Relaxed structures from a DFT study of an adlayer of hfac on Ir(211)

They can include metastable forms and reference structures, such as a clean host or a free molecule. Learned potentials proposed many of the starting structures, and made any amorphous part.

A slab (Ir120), relaxed in rev-vdW-DF2 with the first 60 atoms held:
120
Lattice="13.643 0 0 -2.7286 13.3674 0 0 0 30" pbc="T T F"
Ir 6.822 0 6
Ir -0.273 1.337 6
Ir 6.276 2.674 6
Ir -0.819 4.01 6
Ir 5.73 5.347 6
Ir -1.364 6.684 6
Ir 5.184 8.02 6
Ir -1.91 9.357 6
Ir 4.639 10.694 6
Ir -2.456 12.031 6
Ir 2.183 0.446 6.788
Ir 8.732 1.782 6.788
Ir 1.637 3.119 6.788
Ir 8.186 4.456 6.788
Ir 1.091 5.792 6.788
Ir 7.64 7.129 6.788
Ir 0.546 8.466 6.788
Ir 7.094 9.803 6.788
Ir 0 11.139 6.788
Ir 6.549 12.476 6.788
Ir 11.187 0.891 7.575
Ir 4.093 2.228 7.575
Ir 10.642 3.565 7.575
Ir 3.547 4.901 7.575
Ir 10.096 6.238 7.575
Ir 3.002 7.575 7.575
Ir 9.55 8.912 7.575
Ir 2.456 10.248 7.575
Ir 9.004 11.585 7.575
Ir 1.91 12.922 7.575
Ir 0 0 8.363
Ir 6.549 1.337 8.363
Ir -0.546 2.674 8.363
Ir 6.003 4.01 8.363
Ir -1.091 5.347 8.363
Ir 5.457 6.684 8.363
Ir -1.637 8.02 8.363
Ir 4.912 9.357 8.363
Ir -2.183 10.694 8.363
Ir 4.366 12.031 8.363
Ir 9.004 0.446 9.151
Ir 1.91 1.782 9.151
Ir 8.459 3.119 9.151
Ir 1.364 4.456 9.151
Ir 7.913 5.792 9.151
Ir 0.819 7.129 9.151
Ir 7.367 8.466 9.151
Ir 0.273 9.803 9.151
Ir 6.822 11.139 9.151
Ir -0.273 12.476 9.151
Ir 4.366 0.891 9.938
Ir 10.914 2.228 9.938
Ir 3.82 3.565 9.938
Ir 10.369 4.901 9.938
Ir 3.274 6.238 9.938
Ir 9.823 7.575 9.938
Ir 2.729 8.912 9.938
Ir 9.277 10.248 9.938
Ir 2.183 11.585 9.938
Ir 8.732 12.922 9.938
Ir 13.344 1.332 10.722
Ir 6.25 2.669 10.722
Ir 12.799 4.005 10.722
Ir 5.704 5.342 10.722
Ir 12.253 6.679 10.722
Ir 5.158 8.016 10.722
Ir 11.707 9.352 10.722
Ir 4.613 10.689 10.722
Ir 11.161 12.026 10.722
Ir 4.067 13.362 10.722
Ir 2.145 0.438 11.454
Ir 8.694 1.775 11.454
Ir 1.6 3.112 11.455
Ir 8.148 4.449 11.454
Ir 1.054 5.785 11.455
Ir 7.603 7.122 11.454
Ir 0.508 8.459 11.454
Ir 7.057 9.795 11.454
Ir -0.038 11.132 11.455
Ir 6.511 12.469 11.454
Ir 11.19 0.893 12.263
Ir 4.096 2.229 12.263
Ir 10.645 3.566 12.263
Ir 3.55 4.903 12.262
Ir 10.099 6.24 12.263
Ir 3.004 7.576 12.262
Ir 9.553 8.913 12.263
Ir 2.458 10.25 12.263
Ir 9.007 11.586 12.263
Ir 1.913 12.924 12.262
Ir 13.634 0 13.145
Ir 6.54 1.337 13.144
Ir 13.089 2.674 13.144
Ir 5.995 4.01 13.144
Ir 12.543 5.347 13.144
Ir 5.449 6.684 13.145
Ir 11.997 8.021 13.144
Ir 4.903 9.357 13.144
Ir 11.452 10.694 13.144
Ir 4.357 12.031 13.145
Ir 8.981 0.442 13.78
Ir 1.887 1.779 13.781
Ir 8.436 3.115 13.78
Ir 1.341 4.452 13.78
Ir 7.89 5.789 13.78
Ir 0.795 7.126 13.781
Ir 7.344 8.462 13.78
Ir 0.25 9.799 13.781
Ir 6.798 11.136 13.78
Ir -0.296 12.473 13.78
Ir 4.259 0.87 14.504
Ir 10.807 2.207 14.504
Ir 3.712 3.544 14.504
Ir 10.261 4.881 14.504
Ir 3.166 6.217 14.503
Ir 9.715 7.554 14.504
Ir 2.621 8.891 14.503
Ir 9.169 10.227 14.504
Ir 2.075 11.564 14.503
Ir 8.624 12.901 14.504
